crystal	symmetry	case	functional	remark	result
the reaction cyclo[C(CH2CH3)CH2CH2CHCH]* → EtCpH* + H* on Ru(0001)	-	EtCpH: 1-ethylcyclopentadiene	optB88-vdW//rev-vdW-DF2	not checked against measurements	reaction energy relative to isolated adsorbed species, without coadsorbate interactions -0.34 eV
gas-phase reaction RuO4 + cyclo[NHSiH2NHSiH2] → RuO3(cyclo[NSiH2NHSiH2])(OH)	-	second reactant: a molecular model of a silazane ring of two Si; surface modeled: silicon nitride	ωB97X-D3(BJ)	a species has a lower, rearranged form	H···N distance for the cleaved bond in the product 3.29 Å; Mayer bond order of the broken H-N bond in the product 0.00; new Ru–N bond length in the product 1.96 Å; BO_Mayer(Ru–N) of the new bond in the product 0.94; new H–O bond length in the product 0.97 Å; BO_Mayer(H–O) of the new bond in the product 0.93
α-cristobalite SiO2(101) with 4.9 single silanols per nm²	-	cell's unreacted O-H bonds (4, held in place) around the step Mo(CO)6 → Mo(CO)5* + CO, 1.6 nm² cell	PBEsol Born charges	not checked against measurements; rough, from few k-points	total infrared stretching intensity before the reaction step, polarised perpendicular to the surface 24 km/mol
zinc-blende SiGe	F-43m	Pt on Si's site, an ordered alloy, net spin 1 μB at charge +1 and 2 μB at charge 0	DD-r²SCAN	the same atoms are lower as another defect; the spin is unsure; such values missed their lab check	relaxation energy in charge state +1, from the equilibrium geometry of charge state 0 0.09 eV; electron–phonon coupling strength (Huang–Rhys factor) in charge state +1, from the geometry of charge state 0 6.1; 1D effective phonon energy ħΩ, charge +1, +1/0 CCD 14 meV; relaxation energy in charge state 0, from the equilibrium geometry of charge state +1 0.10 eV; electron–phonon coupling strength (Huang–Rhys factor) in charge state 0, from the geometry of charge state +1 6.8; 1D effective phonon energy ħΩ, charge 0, +1/0 CCD 15 meV